Crystal & Case & Theory & Remark & Result \\
\hline
free-standing (011) slab of monoclinic (P21/c) HfO$_{2}$ with 8 cation layers & 37 Å² surface cell, 2 × (one O swapped for 2 F) on each of the top and bottom faces & r2SCAN+rVV10 & not checked against measurements; the k-mesh can miss a band edge & ionisation energy (mean of both faces) 9.77 eV; electron affinity (mean of both faces) 5.08 eV; calculated band gap (counting any surface states) 4.70 eV \\
free-standing (110) slab of monoclinic (P21/c) ZrO$_{2}$ with 8 cation layers & 39 Å² surface cell, 2 × (one O swapped for 2 F) on each of the top and bottom faces & r2SCAN+rVV10 & the same calculation in HSE06 missed its lab check; the k-mesh can miss a band edge & ionisation energy (from the bulk band edge, mean of both faces) 9.66 eV \\